Calculated properties

Crystal; Case; Theory; Remark; log10(k/s⁻¹) at 400 °C; log10(k/s⁻¹) at 600 °C; log10(k/s⁻¹) at 800 °C; log10(k/s⁻¹) at 1000 °C
clean germanium-terminated silicon (001) surface, 2×1; "reaction Si (second layer) + Ge (top layer) → Si (top layer) + Ge (second layer) (direct exchange between the top two layers; the two bonded atoms swap places directly, with no adatom or vacancy to help), A = 2.36 nm² per surface cell"; transition-state theory on HSE06-D3(BJ)//r²SCAN+rVV10; not checked against measurements; 0.2; 3.3; 5.2; 6.6